cubic In$_8$SbAs$_7$ (No. 216) by Boltzmann equation in r2SCAN (remark: without scattering by electrons) -> κ$_L$ anisotropy (max/min) at 300 K from the r²SCAN phonon BTE 1.00, lowest principal lattice thermal conductivity at 300 K from the phonon Boltzmann equation with r2SCAN force constants 16.50 W/(m·K), average lattice thermal conductivity at 300 K from the Boltzmann transport equation with r2SCAN 16.50 W/(m·K)
SrMg4Ge3 (P4/mmm) by r2SCAN -> crystal density 3.70 g/cm^3, energy above the convex hull of competing phases 0 meV per atom, cohesion energy 3.00 eV/atom, density of states at the Fermi level 0.10 per eV per atom
triclinic Zr$_8$GeSi$_7$ (No. 2) by r2SCAN -> magnetic moment per atom 0.00 Bohr magnetons per atom
L12 Ir$_3$Ti(221) surface (No. 221) by r2SCAN -> work function Φ 4.71 eV
trigonal MgY$_2$S$_3$ (No. 164) by r2SCAN -> ΔE$_f$ -2.03 eV/atom
monoclinic V$_3$BaO$_8$ (No. 11) by r2SCAN+U -> Debye sound velocity 3.01 km/s, max. P-wave velocity V$_P$ over all directions 6.44 km/s, slowest speed of sound in any crystal direction 1.79 km/s, acoustic impedance Z (polycrystal) 22.4 MRayl, minimum lattice thermal conductivity at 300 K (Cahill model) 0.94 W/(m·K)
tetragonal Hf$_3$GeO$_8$ (No. 121) by perturbation theory (r2SCAN) -> electronic contribution to the dielectric constant as entered in AMSET 4.5
tetragonal Rh$_2$LaGe$_2$ (No. 139) by r2SCAN, intrinsic part, bands filled at 300 K -> r2SCAN spin Hall conductivity with spin polarization parallel to the spin current 32 ħ/e S/cm, spin-Hall conductivity (SHC) at the r²SCAN level 41 ħ/e S/cm
Zn2SiTe4 (I-42m) by HSE06 -> calculated direct band gap 2.36 eV, calculated E$_g$ (with SOC) 1.75 eV
cubic titanium monoarsenide(100) surface (No. 225) by r2SCAN -> work function Φ 4.06 eV
orthorhombic AlHf$_2$Si(110) surface (No. 38) by r2SCAN -> surface energy σ 1.84 J/m^2
rhombohedral Sc$_4$SeS$_2$ (No. 166) by r2SCAN -> magnetic moment per atom 0.00 Bohr magnetons per atom